formula & system & theory & remark & H(298 K) − ΣH(free reactants, 298 K) [kJ mol⁻¹] \\
\hline
prereaction complex for the insertion BCl3(g) + SiHCl(g) → BCl2SiHCl2(g) & singlet state & ωB97M-V//ωB97X-D3(BJ) & not checked against measurements & -63.3 \\
intermediate of the gas-phase ligand exchange Co(acac)2 + SiH2I2 → Co(acac)I + SiH2IOC(CH3)(CHC(CH3)(O)) & quartet, with both the old and the new bonds; acac: acetylacetonate & r²SCAN-D4//ωB97X-D3(BJ) & not checked against measurements & 5.4 \\
reactant-side complex (gas-phase oxidative addition, Mo(C6H6)(CO)2 + SiH2Cl2 → MoH(SiHCl2)(C6H6)(CO)2) & singlet state & PBE0-D3(BJ)//ωB97X-D3(BJ) & not checked against measurements & -79.0 \\
SnHCl···GeH3Cl product complex formed by gas-phase ligand exchange between SnCl2 and GeH4 & singlet state & PBE0-D3(BJ)//ωB97X-D3(BJ) & not checked against measurements & 42.8 \\
the product complex of the gas-phase ligand exchange Hf(N(CH3)2)4 + SiH2Cl2 → Hf(N(CH3)2)3Cl + SiH2ClN(CH3)2 & singlet & ωB97M-V//ωB97X-D3(BJ) & not checked against measurements & -144.6 \\
pre-reaction complex of the gas-phase protolysis RuCl2(CO)3 + CH3OH → Ru(CH3O)Cl(CO)3 + HCl & singlet state & PBE0-D3(BJ)//ωB97X-D3(BJ) & not checked against measurements & -112.7 \\
reactant-side complex (gas-phase oxidative addition, Co(CO)3 + CH3OH → CoH(CH3O)(CO)3) & total electron spin 1/2 & PBE0-D3(BJ)//ωB97X-D3(BJ) & not checked against measurements & -36.1 \\
reaction intermediate of Hf(CH3)Cl3 + Al(CH3)3 → Hf(CH3)2Cl2 + Al(CH3)2Cl (ligand exchange, gas phase) & spin singlet, original and newly formed bonds coexisting & ωB97M-V//ωB97X-D3(BJ) & not checked against measurements & -61.9 \\
the reactant complex of the gas-phase ligand exchange Ti(CH3)Cl3 + AlCl3 → TiCl4 + Al(CH3)Cl2 & singlet & PW6B95-D3(BJ)//ωB97X-D3(BJ) & not checked against measurements & -77.4 \\
the reactant complex of the gas-phase ligand exchange Nb(CH3)3Cl2 + Zn(C2H5)2 → Nb(C2H5)(CH3)2Cl2 + Zn(C2H5)(CH3) & singlet & PBE0-D3(BJ)//ωB97X-D3(BJ) & not checked against measurements & -20.5 \\
reactant complex (RC) for the ligand-exchange reaction TiH2I2 + AlH3 → TiH3I + AlH2I in the gas phase & singlet state & ωB97M-V//ωB97X-D3(BJ) & not checked against measurements & -168.9 \\
reactant complex (RC) for the ligand-exchange reaction NbH2Cl3 + AlH3 → NbH3Cl2 + AlH2Cl in the gas phase & singlet state & ωB97M-V//ωB97X-D3(BJ) & not checked against measurements & -127.7 \\
reaction intermediate of WO2Cl2 + BBr3 → WO2BrCl + BBr2Cl (ligand exchange, gas phase) & spin singlet, original and newly formed bonds coexisting & ωB97M-V//ωB97X-D3(BJ) & not checked against measurements & 24.7 \\
ZrHCl3···GeH3Cl product complex formed by gas-phase ligand exchange between ZrCl4 and GeH4 & singlet state & PBE0-D3(BJ)//ωB97X-D3(BJ) & not checked against measurements & 102.0 \\
reactant complex (RC) for the ligand-exchange reaction TaHI4 + AlH3 → TaH2I3 + AlH2I in the gas phase & singlet state & ωB97M-V//ωB97X-D3(BJ) & not checked against measurements & -118.9 \\
reactant complex (RC) for the ligand-exchange reaction NbBr5 + SiH(CH3)3 → NbHBr4 + SiBr(CH3)3 in the gas phase & singlet state & PBE0-D3(BJ)//ωB97X-D3(BJ) & not checked against measurements & -51.3 \\
pre-reaction complex of the gas-phase protolysis W(CH3O)Cl4 + CH3OH → W(CH3O)2Cl3 + HCl & total electron spin 1/2 & PW6B95-D3(BJ)//ωB97X-D3(BJ) & not checked against measurements; strong spin-orbit coupling is left out & -85.7 \\
reactant complex of the gas-phase oxidative addition Rh(EtCp)(CO) + PH3 → RhH(EtCp)(PH2)(CO) & singlet state & r²SCAN-D4//ωB97X-D3(BJ) & not checked against measurements & -205.5 \\
the reactant complex of the gas-phase abstraction IrCl3 + SiCl3 → IrCl2 + SiCl4 & quartet & ωB97M-V//ωB97X-D3(BJ) & not checked against measurements; strong spin-orbit coupling is left out & -204.5 \\
reactant complex (RC) for the ligand-exchange reaction Co(CH2CHCH2)(CO)3 + AlI3 → CoI(CO)3 + Al(CH2CHCH2)I2 in the gas phase & singlet state & r²SCAN-D4//ωB97X-D3(BJ) & not checked against measurements & -42.9 \\
the product complex of the gas-phase ligand exchange WH2F4 + BH3 → WH3F3 + BH2F & singlet & PW6B95-D3(BJ)//ωB97X-D3(BJ) & not checked against measurements & -141.2 \\
the reactant complex of the gas-phase protolysis YCl3 + CH3CH(CH3)OH → Y(CH3CH(CH3)O)Cl2 + HCl & singlet & PW6B95-D3(BJ)//ωB97X-D3(BJ) & not checked against measurements & -143.4 \\
the reactant complex of the gas-phase oxidative addition Ru(CO)3 + HBr → RuHBr(CO)3 & singlet & r²SCAN-D4//ωB97X-D3(BJ) & not checked against measurements & -79.0 \\
an intermediate of the gas-phase ligand exchange Pt(CH3)2(cod) + AlH(CH3)2 → PtH(CH3)(cod) + Al(CH3)3 & singlet, with both the old and the new bonds; cod: 1,5-cyclooctadiene & r²SCAN-D4//ωB97X-D3(BJ) & not checked against measurements & -79.4 \\
product complex of the gas-phase protolysis Ru(acac)2(CO)2 + HI → Ru(acac)I(CO)2 + Hacac & singlet; Hacac: acetylacetone (enol), acac: acetylacetonate & r²SCAN-D4//ωB97X-D3(BJ) & not checked against measurements & -72.1 \\
the product complex of the gas-phase abstraction Ni(tmeda)Cl2 + NH2 → Ni(CH3N(CH2)CH2CH2N(CH3)CH3)Cl2 + NH3 & doublet; tmeda: tetramethylethylenediamine & ωB97M-V//ωB97X-D3(BJ) & not checked against measurements; spin-contaminated & -147.5 \\
intermediate of the gas-phase ligand exchange Co(EtCp)2 + AlH3 → CoH(EtCp) + AlH2(EtCp) & doublet, with both the old and the new bonds & PW6B95-D3(BJ)//ωB97X-D3(BJ) & not checked against measurements & -60.6 \\
pre-reaction complex of the gas-phase protolysis WO(OH)2F2 + H2O → WO(OH)3F + HF & singlet state & PW6B95-D3(BJ)//ωB97X-D3(BJ) & not checked against measurements & -58.1 \\
gas-phase complex formed between TiF4 and CH3C(O)OH before protolysis releases HF and leaves Ti(CH3C(O)O)F3 & singlet state & ωB97M-V//ωB97X-D3(BJ) & not checked against measurements & -69.0 \\
pre-reaction complex of the gas-phase protolysis RuClF4 + HCl → RuCl2F3 + HF & quartet electronic state & PBE0-D3(BJ)//ωB97X-D3(BJ) & not checked against measurements & -50.2 \\
pre-reaction complex of the gas-phase protolysis W(CH3)4(OH)2 + H2O → W(CH3)3(OH)3 + CH4 & singlet state & ωB97M-V//ωB97X-D3(BJ) & not checked against measurements & -22.9 \\
MoH(O)2Br···GeH3Br product complex formed by gas-phase ligand exchange between MoO2Br2 and GeH4 & singlet state & r²SCAN-D4//ωB97X-D3(BJ) & not checked against measurements & 56.3 \\